compound; symmetry; case; theory; remark; result
I2La2Os; P-3m1; -; r2SCAN+rVV10; -; theoretical least direct gap 0.52 eV
Bi2CdS4; I-42d; -; HSE06; -; theoretical band gap 1.45 eV
LaCo2Ni2B4; P-4; -; r2SCAN; -; "density 7.14 g/cm³; energy above competing phases 60 meV/atom; cohesive energy 5.65 eV/atom; states at Fermi level 0.40 per eV per atom"
GeMn3O12Pr4; P-1; -; r2SCAN+U; -; volume 12.1 Å³ per atom
I2S2Th; C2/m; -; r2SCAN+rVV10; -; "density 4.94 g/cm³; energy above competing phases 31 meV/atom"
Ni2Si2Th; I4/mmm; -; r2SCAN; -; bulk modulus 160 GPa
RbAg2NbS4; Pma2; -; r2SCAN+rVV10; -; formation energy -0.85 eV per atom
EuSiF6; R-3m; -; r2SCAN+rVV10; -; volume 11.5 Å³ per atom
SrAg4As2; R-3m; -; PBE; -; volume 21.4 Å³ per atom
BrHO3Si2; P1; compare: mixture; BEEF-vdW against the same mixture; -; energy in BEEF-vdW above the mixture of its competing phases 25 meV per atom
CuNiO6Te2; P21/c; -; r2SCAN+U; the magnetic order is undecided; "largest atomic moment 1.69 μB; magnetisation 0.00 T; lead of parallel spins over the best other order -11 meV per magnetic atom"
AlFe2Ni; P42/mmc; -; PBE; -; theoretical band gap 0.00 eV